Calculated properties

[r2SCAN with HSE06 band edges] CdMg5O6 [C2/m, #12], Co_Mg defect, site 2a at 0 0 0, in the growth that favours it most: E_f(q = 0, E_F = E_VBM) = 0.23 eV
[r2SCAN with spin–orbit coupling] SrNi6As2 [P4/mmm]: magnetocrystalline anisotropy K = -0.36 MJ/m³, magnetocrystalline anisotropy (MCA) = -0.30 meV per magnetic atom
[r2SCAN] La2ScY3 [C2/c, #15]: EFG V_zz (La) = 13.3 ×10²¹ V/m², La-site field-gradient asymmetry parameter = 0.08, magnitude of the La quadrupole coupling constant = 66.4 MHz, highest NQR transition frequency for La = 14.2 MHz, EFG V_zz (Sc) = 0.65 ×10²¹ V/m², Sc-site field-gradient asymmetry parameter = 0.73
[r2SCAN] Au2Ba6Ni [Pnnm, #58], Mössbauer signal from 197Au nuclei: quadrupole splitting ΔE_Q of Au = 0.46 mm/s, EFG V_zz (Au) = 3.82 ×10²¹ V/m², Au-site field-gradient asymmetry parameter = 0.96